When La2PtGe3 (Imm2) is calculated with HSE06, the formation energy from the elements is -1.05 eV/atom. We ran MACE-MPA-0 (machine-learned potential) on Ta2CoAl3 (R-3m, No. 166) and found that its formation energy from the elements is -0.41 eV/atom. When Ga4Al2P3As3 (P-4m2) is calculated with rVV10 (remark: doubtful: it includes the strain energy of another functional's geometry), the formation energy from the elements is -0.41 eV/atom. We ran r²SCAN on Au3BiTe4 (C2/m, No. 12) and found that its formation energy from the elements is -0.09 eV/atom. When Ba2P (Fm-3m) is calculated with r²SCAN, the formation energy from the elements is -1.02 eV/atom. We ran BEEF-vdW on KRhTe2 (R-3m, No. 166) and found that its formation energy from the elements is -0.60 eV/atom. When SnZn3Se3Te (R3m, No. 160) is calculated with PET-MAD-S 1.6 (machine-learned potential), the formation energy from the elements is -0.59 eV/atom. When TaIrPtAl (R3m, No. 160) is calculated with r²SCAN (remark: doubtful: it relaxed to a cell whose proportions differ from the given one's by over 8%), the formation energy from the elements is -0.67 eV/atom. We ran r²SCAN on InGaS2 (C2/c) and found that its formation energy from the elements is -0.67 eV/atom. When WNi2Al3 (P4/mmm, No. 123) is calculated with GGA-PBEsol, the formation energy from the elements is -0.42 eV/atom. When Au6Pd (P4/mmm, No. 123) is calculated with SevenNet-l3i5 (machine-learned potential), the formation energy from the elements is 0.02 eV/atom. When In3GaP4 (R3m, No. 160) is calculated with HSE06 (remark: doubtful: it includes the strain energy of another functional's geometry), the formation energy from the elements is -0.35 eV/atom. We ran HSE06 on MgHgTeSe (Cm, No. 8) and found that its formation energy from the elements is -0.76 eV/atom. We ran LDA on Ge4SSeTe2 (R-3m, No. 166) and found that its formation energy from the elements is -0.15 eV/atom. We ran HSE06+D3(BJ) on Bi2Sb2S2Te3Se (Cm, No. 8) and found that its formation energy from the elements is -0.25 eV/atom. When AuPd2In (I4/mmm, No. 139) is calculated with r²SCAN, the formation energy from the elements is -0.47 eV/atom. We ran GGA-PBEsol on TaNbW10 (P-1, No. 2) and found that its formation energy from the elements is -0.06 eV/atom. When YNiHgSi2 (I-4m2) is calculated with GGA-PBEsol, the formation energy from the elements is -0.49 eV/atom. We ran PET-MAD-S 1.6+D3(BJ) (machine-learned potential) on ScNaS2 (R-3m) and found that its formation energy from the elements is -2.14 eV/atom. When GaY4N5 (Imm2) is calculated with GGA-PBEsol, the formation energy from the elements is -1.26 eV/atom. We ran PET-OMat-S (machine-learned potential) on Pb4CdS3Se2 (I4mm, No. 107) and found that its formation energy from the elements is -0.53 eV/atom. When CuGa2S3Br (Cm, No. 8) is calculated with GGA-PBEsol, the formation energy from the elements is -0.68 eV/atom. We ran SCAN on MnBi2O6 (P-31m) (remark: not the ground state; doubtful: it includes the strain energy of another functional's geometry) and found that its formation energy from the elements is -1.09 eV/atom. When Cd3Zn3S2Te4 (Cm, No. 8) is calculated with MACE-MPA-0 (machine-learned potential), the formation energy from the elements is -0.51 eV/atom.